Computed values

Crystal & Space group & Functional & Remark & ω_max(Γ) [cm-1] \\
\hline
Al1 Pd2 Sc1 Sr1 & I-4m2 & DFT (PBEsol) & without LO-TO splitting & 286 \\
Ca2MnI6 & R-3 & rVV10 & without LO-TO splitting & 195 \\
Cs2AuH5 & I4mm & SevenNet-l3i5 (machine-learned potential) & without LO-TO splitting & 1791 \\
Ti3Mo & Imma & EAM (force field) & doubtful; without LO-TO splitting & 314 \\
Sn2GeSi & Pm & DFT (PBEsol) & without LO-TO splitting & 354 \\
MgLu2TiO6 & P21/c & DFT (PBEsol) & without LO-TO splitting & 687 \\
Au1 Nb8 & I4/mmm & PET-MAD-S 1.6 (machine-learned potential) & without LO-TO splitting & 220 \\
Rb1 Sb1 Te2 & R3m & PET-MAD-S 1.6 (machine-learned potential) & without LO-TO splitting & 145 \\
Ge2 Mg4 Pd1 Pt1 & P-6m2 & PET-MAD-S 1.6 (machine-learned potential) & without LO-TO splitting & 319 \\
Au1 In2 Ni2 & P4/mbm & MACE-MPA-0 (machine-learned potential) & without LO-TO splitting & 195 \\
As1 In5 N2 Sb2 & Cm & PET-MAD-S 1.6 (machine-learned potential) & without LO-TO splitting & 506 \\
In2 Mg6 Zn1 & P-62m & PET-OMat-S (machine-learned potential) & without LO-TO splitting & 237 \\
Mo1 N2 Zn1 & P6_3/mmc & DFT (PBEsol) & without LO-TO splitting & 724 \\
B1 Ni3 & Cmcm & SevenNet-l3i5 (machine-learned potential) & without LO-TO splitting & 574 \\
Pd1 Pt1 Se2 Te2 & Pc & DFT (PBEsol) & without LO-TO splitting & 187 \\
As1 Rh2 Sb1 & P2_1/c & DFT (PBEsol) & without LO-TO splitting & 249 \\
Pd2 Pt3 Zn4 & P-3m1 & DFT (PBEsol) & without LO-TO splitting & 223 \\
Ca2 In6 Mg1 & P-3m1 & PET-OMat-S (machine-learned potential) & without LO-TO splitting & 259 \\
Ba1 Sr1 Te2 & R3m & PET-MAD-S 1.6 (machine-learned potential) & without LO-TO splitting & 145 \\
Al1 As3 In4 P2 & Cm & PET-OMAD-S (machine-learned potential) & without LO-TO splitting & 401 \\
Au12 In6 Pd1 & R-3 & DFT (PBEsol) & without LO-TO splitting & 176 \\
LiInF3 & P-1 & DFT (PBEsol) & without LO-TO splitting & 572 \\
Fe2 Ga1 Ni1 & F-43m & DFT (PBEsol) & without LO-TO splitting & 270 \\
Al1 Cu1 Zn2 & I4/mmm & DFT (PBEsol) & without LO-TO splitting & 284 \\
WV2IrO8 & Imm2 & DFT (PBEsol) & without LO-TO splitting & 756 \\
Ag1 Au1 Zr4 & P4/mmm & PET-OMAD-S (machine-learned potential) & without LO-TO splitting & 203 \\
Mo1 Pt1 Ti1 V1 & F-43m & DFT (PBEsol) & without LO-TO splitting & 250 \\
Ba2Rh & P-3m1 & DFT (PBEsol) & without LO-TO splitting & 106 \\
Pd3 Ti1 Zn2 & P4/mmm & DFT (PBEsol) & without LO-TO splitting & 258 \\
CoAuCu4Sn6 & C2/m & DFT (PBEsol) & without LO-TO splitting & 256 \\
La2RhAl4Ge2 & I4/mmm & DFT (PBEsol) & without LO-TO splitting & 364 \\
Be2SnSiP4 & I-4 & PET-OMat-S+D3(BJ) (machine-learned potential) & without LO-TO splitting & 639 \\